{"formula": "Zr₄Nb₅WAl₂", "sg": "No. 38", "xc": "linear response in LDA", "max. Stoner factor": 0.70}